{"compound": "AlH(CH3)Cl adsorbed on Al-terminated NiAl(100)", "method": "rev-vdW-DF2", "remark": "this method missed its lab check on binding energies", "harmonic free energy of adsorption at 10 Pa and 200 °C [eV]": -1.19, "harmonic free energy of adsorption at 10 Pa and 300 °C [eV]": -0.92, "harmonic free energy of adsorption at 10 Pa and 400 °C [eV]": -0.66}
{"compound": "SiH3CH3(ads) on the mixed Si–Ti termination of C54-TiSi2(131) (unit cell edges a < b < c)", "method": "r2SCAN+rVV10//rev-vdW-DF2", "remark": "the same calculation in rev-vdW-DF2 missed its lab check on binding energies", "harmonic free energy of adsorption at 10 Pa and 200 °C [eV]": -0.05, "harmonic free energy of adsorption at 10 Pa and 300 °C [eV]": 0.19, "harmonic free energy of adsorption at 10 Pa and 400 °C [eV]": 0.44}
{"compound": "Al(CH3CH(CH2)CH3)2Cp adsorbed on Al-terminated Ni2Al3(10-11)", "method": "r2SCAN+rVV10//rev-vdW-DF2", "remark": "the same calculation in rev-vdW-DF2 missed its lab check on binding energies; an adsorbate's ring lies on the surface, and has nearly left its metal", "harmonic free energy of adsorption at 10 Pa and 200 °C [eV]": -0.65, "harmonic free energy of adsorption at 10 Pa and 300 °C [eV]": -0.33, "harmonic free energy of adsorption at 10 Pa and 400 °C [eV]": -0.01}
{"compound": "cyclo[CH2CH2CH2CH2CHCH] on the Mo/Si-terminated tetragonal MoSi2(110) surface", "method": "rev-vdW-DF2", "remark": "this method missed its lab check on binding energies", "harmonic free energy of adsorption at 10 Pa and 200 °C [eV]": 0.00, "harmonic free energy of adsorption at 10 Pa and 300 °C [eV]": 0.28, "harmonic free energy of adsorption at 10 Pa and 400 °C [eV]": 0.57}
{"compound": "Al(C2H5)Cl2 adsorbed on the Al/Ru termination of RuAl(110)", "method": "r2SCAN+rVV10//rev-vdW-DF2", "remark": "the same calculation in rev-vdW-DF2 missed its lab check on binding energies; the slab's lower magnetic state isn't used", "harmonic free energy of adsorption at 10 Pa and 200 °C [eV]": -1.31, "harmonic free energy of adsorption at 10 Pa and 300 °C [eV]": -1.02, "harmonic free energy of adsorption at 10 Pa and 400 °C [eV]": -0.74}
{"compound": "Hhfac adsorbed on Al/Cu-terminated η2-CuAl(001) (axes b < c < a)", "system": "Hhfac: hexafluoroacetylacetone (enol)", "method": "optB88-vdW//rev-vdW-DF2", "remark": "the same calculation in rev-vdW-DF2 missed its lab check on binding energies", "harmonic free energy of adsorption at 10 Pa and 200 °C [eV]": -1.73, "harmonic free energy of adsorption at 10 Pa and 300 °C [eV]": -1.42, "harmonic free energy of adsorption at 10 Pa and 400 °C [eV]": -1.12}
{"compound": "CHCNH2 adsorbed on the Al/Cu-terminated (101) surface of θ-CuAl2", "method": "RPBE//rev-vdW-DF2", "remark": "the same calculation in rev-vdW-DF2 missed its lab check on binding energies", "harmonic free energy of adsorption at 10 Pa and 200 °C [eV]": -0.44, "harmonic free energy of adsorption at 10 Pa and 300 °C [eV]": -0.16, "harmonic free energy of adsorption at 10 Pa and 400 °C [eV]": 0.12}
{"compound": "AlF adsorbate on Rh(100)", "method": "optB88-vdW//rev-vdW-DF2", "remark": "the same calculation in rev-vdW-DF2 missed its lab check on binding energies", "harmonic free energy of adsorption at 10 Pa and 200 °C [eV]": -2.36, "harmonic free energy of adsorption at 10 Pa and 300 °C [eV]": -2.13, "harmonic free energy of adsorption at 10 Pa and 400 °C [eV]": -1.90}
{"compound": "AlH2Br at Al-terminated ZrAl3(110) (D0₂₃ phase)", "method": "RPBE//rev-vdW-DF2", "remark": "the same calculation in rev-vdW-DF2 missed its lab check on binding energies", "harmonic free energy of adsorption at 10 Pa and 200 °C [eV]": -0.40, "harmonic free energy of adsorption at 10 Pa and 300 °C [eV]": -0.14, "harmonic free energy of adsorption at 10 Pa and 400 °C [eV]": 0.13}
{"compound": "C2H4 adsorbate on the Si termination of HfSi(210) (axis convention b < c < a)", "method": "optB88-vdW//rev-vdW-DF2", "remark": "the same calculation in rev-vdW-DF2 missed its lab check on binding energies", "harmonic free energy of adsorption at 10 Pa and 200 °C [eV]": 0.26, "harmonic free energy of adsorption at 10 Pa and 300 °C [eV]": 0.48, "harmonic free energy of adsorption at 10 Pa and 400 °C [eV]": 0.70}
{"compound": "cyclo[CH(SiH3)CHCHCHCH] on the Si-terminated (021) surface of ZrSi2 (c < a < b setting)", "method": "r2SCAN+rVV10//rev-vdW-DF2", "remark": "the same calculation in rev-vdW-DF2 missed its lab check on binding energies", "harmonic free energy of adsorption at 10 Pa and 200 °C [eV]": -0.17, "harmonic free energy of adsorption at 10 Pa and 300 °C [eV]": 0.11, "harmonic free energy of adsorption at 10 Pa and 400 °C [eV]": 0.39}
{"compound": "HCHO adsorbate on Ir(100)", "method": "optB88-vdW//rev-vdW-DF2", "remark": "the same calculation in rev-vdW-DF2 missed its lab check on binding energies", "harmonic free energy of adsorption at 10 Pa and 200 °C [eV]": -0.11, "harmonic free energy of adsorption at 10 Pa and 300 °C [eV]": 0.16, "harmonic free energy of adsorption at 10 Pa and 400 °C [eV]": 0.43}